DFT results

When Li3Fe2O5 in Cm is calculated with r²SCAN+U, the volume per atom is 9 Å3/atom.

We ran HSE06 on Cu2P2O7 in P-1 and found that its theoretical smallest valence-to-conduction band separation at the same k-point is 4.03 eV.

When Mo3GaC2 in P-6m2 is calculated with r2SCAN, the formation energy is -0.1 eV atom⁻¹.

We ran r²SCAN+U on CrVF5 in C2/c and found that its volume per atom is 13 Å3/atom.

When Y3Ni2Al3O12 in R-3 is calculated with r2SCAN, the shear modulus G is 79 GPa and the Young's modulus of elasticity is 206 GPa.

We ran r2SCAN on LuO in P-3m1 and found that its theoretical bandgap is 0.7 eV.

We ran r²SCAN+rVV10 on rock salt ThAs and found that its theoretical bandgap is 0.0 eV.

When NaMg5Ni2O8 in C2/m is calculated with r²SCAN+U, the formation energy is -2.4 eV atom⁻¹.

When CoPd2ZrO6 in P6_3/mcm is calculated with r²SCAN+U, the volumetric mass density is 6.17 g cm⁻³ and the decomposition energy ΔE_d (compound minus competing phases) is 349 meV atom⁻¹.

When Mn3Ti2TcO9 in P3c1 is calculated with r²SCAN+U, the formation energy is -2.5 eV atom⁻¹.

We ran r²SCAN+rVV10 on In2TeS5 in P3m1 and found that its volume per atom is 24 Å3/atom.

When AuGa3O6 in P2/m is calculated with r2SCAN, the volume per atom is 12 Å3/atom.